Task: estimate the r²SCAN+rVV10 result for the reaction Si-C + HF → Si-F + H-C of one molecule with one Si-C bond in amorphous SiBCN containing 8 atomic percent hydrogen (modeled as Si28B24N54C8H10) (at one 1.9 Å bond picked as typical, with the attacked Si bonded to 3 N and 1 C, and the leaving C to 2 B and 2 Si at angles of 99°, 107° and 119° to the bond, before the molecule comes) (remark: the glass is a bond-switching model).
Answer: Bader charge of the attacked Si 3.00 e and Bader charge of the leaving C -2.74 e

Task: estimate the HSE06 (partly with r²SCAN force constants) + T-matrix and Boltzmann transport result for a Zn_Si center in 4H-SiC (4H polytype, hexagonal (h) Si site, neutral, 2 unpaired electrons, averaged over directions) (remark: the same calculation in r2SCAN missed its lab check; leaves out scattering by the defect's spin or reorientation; rough, as its electronic state depends on the k-points).
Answer: threshold defect concentration (lowering the lattice thermal conductivity at 300 K by 10%) 1.5e+18 cm⁻³ and threshold defect concentration (lowering the lattice thermal conductivity at 300 K by 50%) 3.8e+19 cm⁻³

Task: estimate the harmonic transition-state theory on rev-vdW-DF2 result for Al(C2H5)3(a) → Al(C2H5)2(a) + C2H5(a), NiAl(110), Al/Ni termination (remark: this method missed its lab check on barriers).
Answer: log10 of the forward rate constant in s⁻¹ (200 °C) 11.1, log10 of the forward rate constant in s⁻¹ (300 °C) 11.5, log10 of the forward rate constant in s⁻¹ (400 °C) 11.8, log10 of the backward rate constant in s⁻¹ (300 °C, per site at unit coverages) 9.0 and log10 of the reaction probability per collision from the gas (300 °C) 0.0

Q: What does LC-ωPBE-D3(BJ)/SMD//B3LYP-D4 with no outer waters give for the half-reaction [VO2(H2O)4]⁺(aq) + H⁺(aq) + e⁻ → [VO(OH)(H2O)4]⁺(aq) (remark: the same calculation in ωB97M-V/SMD missed its lab check; the method's mean absolute error on like measurements is 0.44 V)?
A: The standard reduction potential vs SHE is 1.17 V.

Task: estimate the PBE0-D3(BJ) result for gaseous ZnMe(OH).
Answer: Zn-C distance (centre to ligand) 1.905 Å, Zn-O distance (centre to ligand) 1.769 Å, intrinsic atomic orbital charge on the central Zn 1.28 e and Bader charge on the central Zn 0.99 e

Q: What does r²SCAN+rVV10//rev-vdW-DF2 give for the reaction SiH2I* → SiHI* + H* on Si-terminated C49-TiSi2(021) (axes a < c < b) (remark: not checked against measurements)?
A: The reaction energy (each species adsorbed separately) is -0.32 eV.

Task: estimate the RPBE//rev-vdW-DF2 result for AlHCl(ads) on RuAl(100) with Al termination (remark: the same calculation in rev-vdW-DF2 missed its lab check).
Answer: formation energy (against Al(s) and HCl(g)) -1.45 eV

Task: estimate the r2SCAN meta-GGA result for Ce-doped polar orthorhombic ZrO2 (Pca2₁) with Ce on 18.8% of cation sites (stress-free, one quasi-random Zr26Ce6O64 cell) (remark: not checked against measurements).
Answer: Hill bulk modulus 201 GPa and Hill shear modulus 90 GPa

Task: estimate the LC-ωPBE-D3(BJ)/SMD//B3LYP-D4 result for aqueous-phase hydrolysis by H2O of the Si–N bond of the SiO_xN_y model cluster Si(OSiH3)2(NH2)-NHSiH3 (3 further explicit waters, in pure water, an alternative to the lowest path found, associative path) (remark: this method missed its lab check; ωB97M-V's Si-N barriers are far below those from measured etch rates).
Answer: Gibbs energy barrier at 25 °C (largest rise from the reactants or any minimum reached first) 79.7 kJ/mol

Q: What does RPBE ΔSCF on r²SCAN+rVV10 geometries give for a surface Ta atom (bonded to 5 N, and to F of the adsorbate; 0.5 Å below the adsorbate-free surface's top heavy atom; one of 3 alike) beside reacted hexafluorobutadiene (split into C4F2 (on N and Ta) and 4 × F (on Ta)) on bare cubic TaN(100), distorted (coverage 0.65 per nm²) (remark: its lab check passed, but had no case like this; the thin slab distorts; the surface is metastable, as it has a lower form; the slab is probably too thin, so it may be 0.4 eV off; its calibration, in a metal, may not carry over; other products may be lower)?
A: The core-level Ta 4f7/2 binding energy (from the Fermi level, calibrated to one measured line) is 24.07 eV.

Q: What does TASK on r²SCAN geometries give for cubic SiC (3C, F-43m) with 6.25% of the carbon atoms replaced by antimony (3.0×10²¹ cm⁻³) (periodic array of neutral dopants, at the undoped r2SCAN lattice, no spin-orbit coupling) (remark: not checked against measurements; the mass is rough, as the band is strongly mixed)?
A: The band velocity relative to the undoped band's (corrected for the array's band folding, at the Fermi surface) is 1.03.

Task: estimate the PBE0-D3(BJ) result for the gas-phase reaction Fe(Me-amd)3 + H2O → Fe(OH)(Me-amd)2 + HMe-amd (Me-amd: N,N'-dimethylacetamidinato) (remark: not checked against measurements; a ground state's spin is unsure).
Answer: reaction enthalpy at 298 K 6.1 kJ/mol and reaction entropy at 298 K and 1 bar 36 J/(mol K)

Q: What does RPBE//rev-vdW-DF2 give for NH2 on Rh(111) in the presence of preadsorbed Cp (1.3 × 10¹⁴ cm⁻²) (1.57 nm² cell) (remark: the same calculation in rev-vdW-DF2 missed its lab check on clean surfaces)?
A: The formation energy (against NH3(g) and H2(g)) is 0.19 eV.

Task: estimate the harmonic transition-state theory on optB88-vdW//rev-vdW-DF2 result for IrCl(CO)(a) → Ir(CO)(a) + Cl(a) on the Ir(111) facet (remark: the same calculation in rev-vdW-DF2 missed its lab check on barriers).
Answer: log10 of the forward rate constant in s⁻¹ (200 °C) 6.0, log10 of the forward rate constant in s⁻¹ (300 °C) 7.3, log10 of the forward rate constant in s⁻¹ (400 °C) 8.2 and log10 of the backward rate constant in s⁻¹ (300 °C, per site at unit coverages) 11.0

Q: What does a collision-limit estimate on ωB97M-V//PBE0-D3(BJ) give for the gas-phase reaction TiCpBr3 → TiCpBr2 + Br (remark: not checked against measurements; unsure, as CCSD(T) disagrees)?
A: The log10 of an upper bound on the high-pressure rate constant in s⁻¹ (200 °C) is -11.0, the log10 of an upper bound on the high-pressure rate constant in s⁻¹ (300 °C) is -6.2 and the log10 of an upper bound on the high-pressure rate constant in s⁻¹ (400 °C) is -2.8.

Q: What does HSE06 on r²SCAN geometries give for an O atom (bonded to 2 In and 2 Zn at 2.06 to 2.31 Å) in am-InGaZnO4 (defect-free, quenched sample 8) (remark: such values missed their lab check; a learned potential made the glass)?
A: The quadrupole coupling C_Q of ¹⁷O is 4.00 MHz.

Task: estimate the r2SCAN meta-GGA result for wurtzite GaN with Y on 16.7% of the cation sites (stress-free, one quasi-random Ga40Y8N48 cell) (remark: not checked against measurements).
Answer: electromechanical coupling kt² 5.0 %

Q: What does rev-vdW-DF2 give for HCl_ad on the NiSi(111) facet terminated by both Ni and Si and already bearing Cl adatoms at an areal density of 6.9 nm⁻² (1.16 nm² cell) (remark: this method missed its lab check on clean surfaces)?
A: The adsorption energy (negative if bound) is -0.27 eV and the change in adsorption energy from the clean surface (positive if weaker) is 0.01 eV.

Q: What does r2SCAN meta-GGA give for InP (F-43m) with Se replacing 3.7% of the P atoms (7.3×10²⁰ cm⁻³) (periodic array of neutral dopants, at the undoped r2SCAN+rVV10 lattice, no spin-orbit coupling) (remark: the same calculation in HSE06 missed its lab check)?
A: The calculated change in the band gap (undoped host with as many electrons in jellium) is -0.011 eV.

Q: What does HSE06 hybrid DFT give for a Na_i center in α-GeTe (R3m)?
A: The distance from the Na atom to its nearest neighbour, Te (charge +1) is 2.84 Å.

Task: estimate the r2SCAN meta-GGA result for β-Ga2O3 (C2/m) with Cl on 1.11% of the O sites (6.3×10²⁰ cm⁻³) (periodic array of neutral dopants, site beside 3 Ga (1 of them tetrahedral), at the undoped r2SCAN lattice, no spin-orbit coupling) (remark: the same calculation in HSE06 missed its lab check).
Answer: optical effective mass along a (undoped host with as many electrons in rigid bands) 0.398 m_e, optical effective mass along b (undoped host with as many electrons in rigid bands) 0.391 m_e and optical effective mass normal to a and b (undoped host with as many electrons in rigid bands) 0.382 m_e

Task: estimate the r²SCAN on r²SCAN+rVV10 geometries result for a Cl atom (bonded to O of the surface) of reacted Cl2 (split into Cl (on O) and Cl (on Hf)) on HfO2(-111) (monoclinic, clean surface) (coverage 0.76 per nm²) (remark: other products may be lower).
Answer: Bader charge of Cl (ground state) 0.17 e

Task: estimate the one-shot HSE06 on r²SCAN+rVV10 orbitals and geometries result for an unsupported 6-cation-layer ZrO2 (101) slab cleaved from the tetragonal P42/nmc phase (indexed on a 3.6 × 3.6 × 5.2 Å cell, bare, doped with 2 Y for Zr and 1 O vacancy per 45 Å² cell, dopants in the outermost cation layer) (remark: not checked against measurements).
Answer: solution energy (taking up bixbyite Y2O3 and giving off monoclinic ZrO2) -0.707 eV per Y

Task: estimate the harmonic transition-state theory on optB88-vdW//rev-vdW-DF2 result for CH3NC(CH3)NC* + O* → CH2NC(CH3)NC* + OH* on Ru(10-15) (remark: the same calculation in rev-vdW-DF2 missed its lab check on barriers).
Answer: log10 of the forward rate constant in s⁻¹ (200 °C, per site at unit coverages) -2.4, log10 of the forward rate constant in s⁻¹ (300 °C, per site at unit coverages) 0.2, log10 of the forward rate constant in s⁻¹ (400 °C, per site at unit coverages) 2.1 and log10 of the backward rate constant in s⁻¹ (300 °C, per site at unit coverages) 0.4

Q: What does rev-vdW-DF2 give for Ru in place of one Ni atom 1.7 Å below the ferromagnetic Ni(100) surface (remark: this method missed its lab check on pure metals)?
A: The substitution energy (Ru taken from solid Ru, Ni returned to ferromagnetic solid Ni) is 0.44 eV and the segregation energy (from the like site 5.2 Å deep, negative if this site is favored) is -0.05 eV.

Task: estimate the LAK on r²SCAN geometries result for Sc-substituted ZnO (P63mc, Zn-site dopant fraction 6.25%, dopant concentration 2.6×10²¹ cm⁻³) (periodic array of neutral dopants, at the undoped r2SCAN lattice, no spin-orbit coupling) (remark: the same calculation in HSE06 missed its lab check).
Answer: optical effective mass along c (undoped host with as many electrons in rigid bands) 0.567 m_e and optical effective mass perpendicular to c (undoped host with as many electrons in rigid bands) 0.586 m_e

Q: What does r²SCAN-D4//ωB97X-D3(BJ) give for dissociative electron attachment to gas-phase ZrCl(NH2)2 forming NH2⁻ and ZrCl(NH2) (remark: not checked against measurements; a ground state's spin is unsure)?
A: The thermochemical threshold energy at 0 K is 3.88 eV.

Q: What does PBEsol on r²SCAN+rVV10 geometries give for a free-standing (110) film of 10 cation layers cut from rock salt (Fm-3m) MgO (2×2 cell, with 2 × (O replaced by NH) on each face per 50 Å² cell) (remark: not checked against measurements; sensitive to the arrangement of H)?
A: The magnitude of the difference between its faces' vacuum levels is 0.21 eV.

Task: estimate the HSE06 hybrid DFT result for substitutional In on the Se site in freestanding 2H-WSe2 monolayer (remark: such sites, shapes and spins missed their lab check).
Answer: net spin moment (charge -1) 2 μB, distance from the In atom to its nearest neighbour, W (charge -1) 3.23 Å and Bader charge of the In atom (charge -1) 0.37 e

Q: What does LC-ωPBE-D3(BJ)/SMD//B3LYP-D4 give for the Si-O bond-breaking step in wet etching of SiO2 (modeled by the Si(OH)3-OSiF3 cluster) by liquid water (3 further explicit waters, in pure water, associative path) (remark: this method missed its lab check)?
A: The Gibbs energy of the reactant complex relative to the separated reactants (25 °C) is 7.5 kJ/mol, the Gibbs energy of the first transition state relative to the separated reactants (Si-O forms, 25 °C) is 44.5 kJ/mol, the Gibbs energy of the first intermediate relative to the separated reactants (adduct, 25 °C) is 30.2 kJ/mol, the Gibbs energy of the second intermediate relative to the separated reactants (adduct, 25 °C) is 52.4 kJ/mol, the Gibbs energy of the third transition state relative to the separated reactants (Si-O breaks, 25 °C) is 76.5 kJ/mol and the Gibbs energy of the product complex relative to the separated reactants (25 °C) is 23.4 kJ/mol.

Q: What does r²SCAN+rVV10 give for the reaction Mo(CO)6 → Mo(CO)5* + CO at a full inhibitor layer of benzenethiol (bound by PhSH + NH2* → C6H5S* + NH3; 3.4 per nm²), less one molecule per cell, on amorphous Si3N4 with 4.3×10¹⁴ cm⁻² NH2 and 4.3×10¹⁴ cm⁻² NH (1.16 nm² cell) (remark: an unconfirmed saddle; one patch of a glass that a learned potential made; the slab has a lower form)?
A: The reacting Mo-N distance at the transition state is 2.91 Å and the reacting Mo-C distance at the transition state is 2.76 Å.

Q: What does harmonic transition-state theory on r²SCAN+rVV10//rev-vdW-DF2 give for Cl atom transfer from adsorbed SiCl3OH to the Si-terminated (112) surface of tetragonal WSi2, leaving SiCl2OH* (remark: the same calculation in rev-vdW-DF2 missed its lab check on barriers)?
A: The log10 of the forward rate constant in s⁻¹ (200 °C) is 4.1, the log10 of the forward rate constant in s⁻¹ (300 °C) is 5.5, the log10 of the forward rate constant in s⁻¹ (400 °C) is 6.4, the log10 of the backward rate constant in s⁻¹ (300 °C, per site at unit coverages) is -6.6 and the log10 of the reaction probability per collision from the gas (300 °C) is -6.6.